At the DD-PBE0 level, an O vacancy occupied by a single H atom in amorphous In-Ga-Sn-O (In:Ga:Sn = 1:1:1) (mean value over the sites) (remark: a learned potential made the glass; not checked against measurements) shows a vacancy-filling energy per H relative to H2 gas, with charge 0 empty and +1 filled and the Fermi energy at the conduction-band minimum (negative if favorable) of 0.07 eV and a vacancy-filling energy per H relative to H2 gas, with charge +2 empty and +1 filled and the Fermi energy at the conduction-band minimum (negative if favorable) of -0.53 eV.
At the HSE06 hybrid DFT level, an O vacancy holding two H in amorphous In-Ga oxide (In:Ga = 1:2) (mean over sites) (remark: a learned potential made the glass; not checked against measurements) shows a vacancy-filling energy per H relative to H2 gas, with charge +2 empty and 0 filled and the Fermi energy at the conduction-band minimum (negative if favorable) of 0.10 eV.